Cs6HgTl6Ge6 (space group R-3) by GGA-PBEsol -> formation enthalpy -0.11 eV/atom
Nb3V3O8 (space group P21/m) by r2SCAN+U -> bulk modulus 170 GPa